Computed values

| formula | case | functional | remark | result |
|---|---|---|---|---|
| T-phase (P42/nmc) HfO₂ (112) film with 8 layers of metal ions and vacuum on both sides | indexed in a 3.6 × 3.6 × 5.2 Å basis, double-sided H₂O adsorption, 2 per side per 36 Å² cell | r2SCAN+rVV10 | not checked against measurements; it may have no barrier to the lower form; only metastable | surface relaxation of the metal-layer spacing d_1,2 compared with the bulk crystal (first layer outermost, mean of both surfaces) -7.5 %; surface relaxation of the metal-layer spacing d_2,3 compared with the bulk crystal (first layer outermost, mean of both surfaces) 3.5 %; surface relaxation of the metal-layer spacing d_3,4 compared with the bulk crystal (first layer outermost, mean of both surfaces) -0.2 %; surface relaxation of the metal-layer spacing d_4,5 compared with the bulk crystal (first layer outermost, mean of both surfaces) 0.1 % |
| unsupported (010) nanosheet comprising 6 cationic layers of orthorhombic Pca21-ZrO₂ | bulk P along [001], H₂O surface density of 4 per 27 Å² on each of the two faces | r2SCAN+rVV10 | not checked against measurements; some molecules are loosely bound and turn easily; sensitive to the arrangement of H | relative change in interlayer spacing from the bulk value for cation layers 1 and 2 (layer 1 at the face with the higher vacuum level) -1.0 %; relative change in interlayer spacing from the bulk value for cation layers 2 and 3 (layer 1 at the face with the higher vacuum level) 0.1 %; relative change in interlayer spacing from the bulk value for cation layers 3 and 4 (layer 1 at the face with the higher vacuum level) 0.4 %; relative change in interlayer spacing from the bulk value for cation layers 4 and 5 (layer 1 at the face with the higher vacuum level) -0.7 %; relative change in interlayer spacing from the bulk value for cation layers 5 and 6 (layer 1 at the face with the higher vacuum level) 5.2 % |
| antipolar Pbca Hf₀.₅Zr₀.₅O₂ (001) slab in vacuum (6 cation layers) | bare slab with cations ordered in alternating Hf and Zr planes, Miller indices for a 10.0 × 5.2 × 5.1 Å cell | r2SCAN+rVV10 | this method missed its lab check | surface relaxation of the metal-layer spacing d_1,2 compared with the bulk crystal (first layer outermost, mean of both surfaces) -1.6 %; surface relaxation of the metal-layer spacing d_2,3 compared with the bulk crystal (first layer outermost, mean of both surfaces) 0.1 %; surface relaxation of the metal-layer spacing d_3,4 compared with the bulk crystal (first layer outermost, mean of both surfaces) -0.1 % |